Calculated properties

formula, symmetry, functional, result
SnZn2Au2, "P4/mbm, #127", DFT (r2SCAN), plasma frequency 7.26 eV; rms Fermi velocity 10.0 ×10⁵ m/s; resistivity times mean free path 10.0 ×10⁻¹⁶ Ω m²; lowest plasma frequency 7.16 eV; highest plasma frequency 7.46 eV; resistivity times mean free path along best axis 8.93 ×10⁻¹⁶ Ω m²
GaCr2Ti2S8, Imm2, DFT (r2SCAN), states at the Fermi level per eV per atom of its element (Ga 4s) 0.013; states at the Fermi level per eV per atom of its element (Ga 4p) 0.004; states at the Fermi level per eV per atom of its element (Cr 3d) 0.011; states at the Fermi level per eV per atom of its element (Ti 3d) 0.31; states at the Fermi level per eV per atom of its element (S 3p) 0.015